HSE06+BSE gives rhombohedral K₂TaNbO₆ (R3m) (superlattice with a 1 + 1 repeat) a median energy of the optical transitions of 6.449 eV. HSE06 predicts that monoclinic ZnCdSb₂P₂ (Pm) (superlattice with a 1 + 1 repeat) has a theoretical band gap of 0.00 eV. GGA-PBEsol gives rhombohedral AgCu (R3̄m) a volume of 14.2 Å³ per atom. PET-OMat-S (machine-learned potential) gives tetragonal MnCo₃Al₂Ga₂ (P4/mmm) (superlattice with a 4 + 4 repeat) a volume of 12.1 Å³ per atom.